Calculations on an O atom (bonded to 1 In, 1 Ga and 1 Zn; 3.71 Å from the defect) at an O vacancy (charge 0; the missing O was bonded to 1 Ga and 2 Zn; nearest metals Ga at 1.4 Å, Zn at 1.5 Å, Zn at 2.1 Å, Zn at 3.1 Å and In at 3.5 Å) in amorphous multicomponent oxide with In, Ga and Zn cations in a mole ratio of 2:1:3 with LAK on r2SCAN geometries (remark: such values missed their lab check; a learned potential made the glass) yield a ¹⁷O NMR quadrupolar coupling parameter C_Q of 3.37 MHz.

With ωB97M-V//ωB97X-D3(BJ), we obtain for gaseous NiMe2(cod)⁺ (rearranged, cation of: (1,5-cyclooctadiene)dimethylnickel) a GS spin multiplicity of 2.

Calculations on a single nickel adatom at an A-type step, with its square microfacet, on Au(111) with transition-state theory on RPBE with r2SCAN+rVV10's prefactor (remark: the same calculation in r2SCAN+rVV10 missed its lab check on barriers; the prefactor is assumed, and may be tenfold off; only a scale, as the barrier is under 3 kT) yield a step-edge exchange rate per path for adatom descent at 25 °C of 4.5e+11 s⁻¹, a step-edge exchange rate per path for adatom descent at 100 °C of 5.9e+11 s⁻¹, a step-edge exchange rate per path for adatom descent at 250 °C of 8.1e+11 s⁻¹ and a step-edge exchange rate per path for adatom descent at 400 °C of 9.6e+11 s⁻¹.

Calculations on the reaction Si-CH3 + H2S → Si-SH + CH4 of one molecule with one Si-CH3 bond in low-k organosilicate glass (SiCOH) with a 1:1 CH3:Si ratio (Si₂₂C₂₂O₃₃H₆₆ supercell) (scissile bond of 1.85 Å chosen to give a low-energy transition structure, attacked Si center bearing 2 O and 2 C, departing C bearing 3 H and 1 Si, angled 111°, 111° and 113° from that bond) with PBE0-D3(BJ) on r2SCAN+rVV10 geometries (remark: not checked against measurements; the glass is a bond-switching model) yield an energy of the pre-reaction complex relative to the gas-phase molecule and the bare glass of -0.37 eV.

With r2SCAN+rVV10 on rescaled r2SCAN geometries, we obtain for diffusion of interstitial helium in TiAlN₂ (space group I4₁/amd, no. 141) (remark: not checked against measurements) a classical migration barrier in the [001] direction (no zero-point correction) of 0.27 eV and a migration energy Em along [001] including r2SCAN ZPE of 0.22 eV.

Calculations on Mg-Mo co-doped m-ZrO₂ (P21/c), 6.25 cat% Mg and 6.25 cat% Mo (σ = 0, single SQS configuration, Zr₂₈Mg₂Mo₂O₆₄) with r2SCAN+rVV10 yield a mean Z* of Mg of 2.40 e, a mean Z* of Zr of 5.33 e, a mean Z* of Mo of 6.58 e and a mean Z* of O of -2.61 e.

With TASK, we obtain for a near-interface Si vacancy in SiO₂/Si₀.₅Ge₀.₅(001) with the Si₀.₅Ge₀.₅ strained to match Si (distance into Si₀.₅Ge₀.₅ from interface 1: 7.9 Å, first coordination shell of 2 Ge and 2 Si) (remark: one site in one model; the defect moves or rebonds away from this site; the same calculation in HSE06 missed its lab check) a defect effective U parameter centered on charge state -2 of 0.60 eV.

With DD-r2SCAN, we obtain for V_N–Hᵢ in β-Si₃N₄ (space group P6₃/m, no. 176) (3-fold Si-coordinated N site, mean distance 1.73 Å, total magnetic moment 1 μB for q = +1 and 0 μB for q = 0, metastable configuration for q = +1) (remark: one charge is never the lowest (negative U); such values missed their lab check) an emission linewidth at 0 K for electron capture by the +1 charge state of 0.68 eV.

With r2SCAN+rVV10, we obtain for the band of the rock of CH3 bonded to N (the highest in wavenumber of 4 such; one mode per cell) at the reacting site after the step SiMe3(NMe2) → SiMe3* + NMe2* on adsorbate-free Cu(110) (1.1 nm² supercell) (remark: not checked against measurements; the product may have lower forms) an absolute IR intensity A per cell (E-field perpendicular to the surface) of 1.1 km/mol.

With DFT (r2SCAN), we obtain for a germanium dangling bond with three germanium neighbors after hydrogen addition, close to the interface of GeO₂ with Ge(001) (distance from interface 2 into the Ge: 1.5 Å) (remark: one site in one model; a lower structure may be missing; not checked against measurements) a passivation energy E_pass vs. molecular H₂ (EF = Ev + Eg/2 of Ge, exothermic if negative) of -0.47 eV.

Calculations on the post-reactive complex for MoO(CH₃)₂Cl₂ + Al(CH₃)₃ → MoO(CH₃)₃Cl + Al(CH₃)₂Cl (ligand exchange, gas phase) (multiplicity = 1) with ωB97X-V yield a Mo-Cl bond length (bond that breaks during the reaction) of 2.95 Å, a MBO of the Mo–Cl bond that breaks in the reaction of 0.36, an Al-C bond length (bond that breaks during the reaction) of 4.07 Å, a MBO of the Al–C bond that breaks in the reaction of 0.00, a Mo-C bond distance (bond that forms during the reaction) of 2.11 Å and a Mo-C MBO (bond formed on reaction) of 1.12.

Calculations on near-interface Ga dangling bond (N3 backbonds) + OH, Si₃N₄ on polar Al₀.₂₅Ga₀.₇₅N (interface 1: metal-face Al₀.₂₅Ga₀.₇₅N(0001)/Si₃N₄, 0.6 Å into Al₀.₂₅Ga₀.₇₅N) with HISS (remark: one site in one model; the site was built around H, so may be tight; a lower structure may be missing; the passivant also bonds to other atoms; its depth differs with its charge; not checked against measurements) yield an OH binding energy (positive = bound) vs. the free radical, charge state 0 before and after of 5.52 eV and an Eb relative to an isolated OH radical (positive if bound), EF at midgap of Al₀.₂₅Ga₀.₇₅N of 4.44 eV.

Calculations on a C atom (in C4H10AlO; bonded to 3 H and Al, and to Al of the surface) of reacted AlMe2(OiPr) (split into C4H10AlO (on Al and O) and CH3 (on Al)) on pristine (0001) facet of α-phase Al₂O₃ (adsorbed at a surface density of 0.73 × 10¹⁴ per cm²) with r2SCAN ΔSCF on r2SCAN+rVV10 geometries (remark: not checked against measurements; other products may be lower) yield a C 1s XPS chemical shift vs. gas-phase DMAI (its C bonded to 3 H and Al) of 0.18 eV.

Calculations on a Nb_In center in InAl₃As₄ (space group P4̄3m, no. 215) (alloy with ordered site occupancies) with DD-RSH-CAM yield a nearest-neighbour Nb–As distance, charge state +2 of 2.49 Å, a Δr(Nb) from the lattice site, q = +2 of 0.03 Å, a nearest-neighbour Nb–As distance, charge state +1 of 2.51 Å, a Δr(Nb) from the lattice site, q = +1 of 0.02 Å, a nearest-neighbour Nb–As distance, charge state 0 of 2.55 Å and a Δr(Nb) from the lattice site, q = 0 of 0.01 Å.

With rev-vdW-DF2, we obtain for Ir(Me-amd)(CO)2 adsorbed on Ir(111) precovered with 7.4 O per nm² (1.61 nm² cell, Me-amd: N,N'-dimethylacetamidinate) (remark: this method missed its lab check on clean surfaces) a binding energy to the surface (negative if bound) of -2.26 eV and a weakening of adsorption relative to the clean surface (positive if weaker) of 1.12 eV.

Calculations on a Gaᵢ center in Mo₂C (space group Pbcn, no. 60) with PBEsol on r2SCAN geometries (remark: not checked against measurements) yield a Ga defect formation energy (reference: elemental bulk Ga) of 4.50 eV.